First-principles data

| formula | symmetry | case | method | remark | result |
|---|---|---|---|---|---|
| Ba2EuTaO6 | #148 | T = 300 K | r2SCAN | - | frequency at 50% cumulative lattice thermal conductivity 105 cm^-1; frequency at 90% cumulative lattice thermal conductivity 330 cm^-1 |
| BaAg2IrBr8 | #2 | - | r2SCAN+rVV10 | - | Ir-site V_zz -7.32 ×10²¹ V/m²; Ir quadrupolar asymmetry parameter η_Q 0.56; absolute value of the nuclear quadrupole coupling constant of iridium 144 MHz; maximum iridium nuclear quadrupole resonance (NQR) frequency 75.8 MHz |
| beta-BaAlF5 | - | fluorine interstitial, at the chemical potential limit most favorable to the defect | r2SCAN with HSE06 band edges | - | E_form (E_F at midgap) -0.20 eV |
| double perovskite Ba2InSbO6 | - | magnesium atom occupying an indium lattice site, at the chemical potential limit most favorable to the defect | r2SCAN with HSE06 band edges | - | formation energy in the 0 charge state with the Fermi level at the valence band maximum 1.07 eV; formation energy in the -1 charge state with the Fermi level at the valence band maximum 1.81 eV |
| SrTaF7 | #11 | tungsten atom occupying a tantalum lattice site, at the chemical potential limit most favorable to the defect | r2SCAN with HSE06 band edges | Its formation energy is below zero at every Fermi level, so either the crystal takes up this defect in bulk, or a competing phase that would limit it isn't listed | E_form (E_F at midgap) -1.10 eV |
| Ca4GeN4 | #14 | - | r2SCAN + spin-orbit coupling | - | thermopower of the undoped material at 900 K assuming DOS-proportional scattering -987 μV/K |
| MnCr2SbO8 | #65 | - | r2SCAN | - | D_sw 409 meV Å²; exchange stiffness coefficient 2.7 pJ/m |
| ZnTe(110) on Cu2O(110) | - | - | r2SCAN+rVV10 | - | interface dipole potential 0.12 eV |